{"compound": "InGa3P3Sb", "space_group": "P3m1", "method": "PBEsol", "formation energy [eV/atom]": -0.2}
{"compound": "AuGa₃Mg₃Pd₂", "space_group": "P6̄2m", "method": "PET-OMat-S (machine-learned potential)", "formation energy [eV/atom]": -0.5}